* Pd5In6 in C2/m, monoclinic, neutral vacancy on the In sublattice (V_In) (13-fold site), 33-atom host supercell: r²SCAN+D3(BJ)-ATM mean density of states in a window of roughly ±0.4 eV centred on EF 0.351 states/eV per atom
* B2 TiRu in Pm-3m, cubic, substitutional Cu on the Ti site (Cu_Ti), substitution level 1/16: r²SCAN+rVV10 mean density of states in a window of roughly ±0.4 eV centred on EF 0.346 states/eV per atom
* AuAg2In in I4/mmm, tetragonal, neutral vacancy on the Ag sublattice (V_Ag), 36-atom host supercell: GGA-PBEsol mean density of states in a window of roughly ±0.4 eV centred on EF 0.296 states/eV per atom
* FeB-type TiB, substitutional Br on the B site (Br_B), substitution level 1/16: r²SCAN mean density of states in a window of roughly ±0.4 eV centred on EF 0.457 states/eV per atom
* CoAl5 in P-3m1, trigonal, substitutional Pb on the Al site (Pb_Al) (site 2 of 3), substitution level 1/20: r²SCAN mean density of states in a window of roughly ±0.4 eV centred on EF 0.445 states/eV per atom, degree of spin polarisation around EF -15.79 %, M_tot per cell 3.398 μ_B, largest single-site spin moment (m_max) 1.136 μ_B
* CaAu6Si2 in P4/mmm, tetragonal, neutral vacancy on the Si sublattice (V_Si), 36-atom host supercell: HSE mean density of states in a window of roughly ±0.4 eV centred on EF 0.270 states/eV per atom
* A15 Nb3Ge, substitutional Ir on the Ge site (Ir_Ge), Ir doping level: 25%: MN12-L mean density of states in a window of roughly ±0.4 eV centred on EF 0.879 states/eV per atom
* LiO8 in P-1, triclinic, substitutional K on the Li site (K_Li), substitution level 1/4: HSE06+D3(BJ) (remark: doubtful: the average over energy may be far from the value at the Fermi level itself, and can even change the other way) mean density of states in a window of roughly ±0.4 eV centred on EF 0.013 states/eV per atom
* PdSeS in P213, cubic: GGA-PBEsol mean density of states in a window of roughly ±0.4 eV centred on EF 0.588 states/eV per atom
* Y2Mo2O7 in I41/amd, tetragonal, substitutional C on the O site (C_O) (next to 4 Y), substitution level 1/28: r²SCAN mean density of states in a window of roughly ±0.4 eV centred on EF 0.236 states/eV per atom, degree of spin polarisation around EF 89.75 %, M_tot per cell 14 μ_B, largest single-site spin moment (m_max) 1.601 μ_B
* Mn3ZnC2 in P63/mmc, hexagonal, substitutional Ni on the Mn site (Ni_Mn) (3-fold site), substitution level 1/24: r²SCAN mean density of states in a window of roughly ±0.4 eV centred on EF 0.424 states/eV per atom, degree of spin polarisation around EF -27.01 %, M_tot per cell 54.4 μ_B, largest single-site spin moment (m_max) 2.705 μ_B
* Sc4NS in C2/m, monoclinic: LDA mean density of states in a window of roughly ±0.4 eV centred on EF 0.690 states/eV per atom
* Ba2Cu3O5 in Cmmm, orthorhombic, neutral vacancy on the Cu sublattice (V_Cu) (site 2 of 2), 50-atom host supercell: GGA-PBEsol mean density of states in a window of roughly ±0.4 eV centred on EF 0.317 states/eV per atom
* Sn4S6SeTe in P3m1, trigonal, substitutional Sb on the Sn site (Sb_Sn) (site 4 of 4), substitution level 1/16: r²SCAN+D3(BJ) mean density of states in a window of roughly ±0.4 eV centred on EF 0.143 states/eV per atom
* ZrRh3Zn2 in P-3m1, trigonal, substitutional Hf on the Zr site (Hf_Zr), substitution level 1/6: mTASK mean density of states in a window of roughly ±0.4 eV centred on EF 0.318 states/eV per atom
* Ga8N3P3Sb2 in Pm, monoclinic: WC mean density of states in a window of roughly ±0.4 eV centred on EF 0.086 states/eV per atom